Simulation summary

Task: estimate the BKS (force field) result for the (100) surface of alpha-cristobalite SiO2 [P43212] (12.6 Å film).
Answer: surface formation energy 2.85 J/m²
As measured, SiO2 (amorphous) has a mean surface energy of 0.259 J/m² (296 K, surface enthalpy, dried precipitated silica gel, heat of solution calorimetry).